gas-phase reaction Zn(iBu)2 → Zn(iBu) + iBu / a collision-limit estimate on CCSD(T)//PBE0-D3(BJ) (remark: not checked against measurements) / log10 of the upper limit to the high-pressure-limit rate constant (s⁻¹) at 200 °C: -13.1 / log10 of the upper limit to the high-pressure-limit rate constant (s⁻¹) at 300 °C: -7.2 / log10 of the upper limit to the high-pressure-limit rate constant (s⁻¹) at 400 °C: -3.0